Simulation summary

amorphous InGaZnO4 quenched at 270 K/ps, Zn atom (bonded to 4 O; 3.47 Å from the defect) at an O vacancy holding one H (charge -1; as H on metal; the missing O was bonded to 2 In and 1 Zn; nearest metals In at 1.9 Å, In at 2.0 Å, In at 2.6 Å, Ga at 3.2 Å and Ga at 3.3 Å)
functional: HSE06 on r2SCAN geometries
remark: such values missed their lab check; a learned potential made the glass; metals trap two of the electrons, and in HSE06 such forms are almost never as stable as charge +1; includes a lasting rearrangement of the glass
electric quadrupole interaction constant C_Q(⁶⁷Zn): 25.7 MHz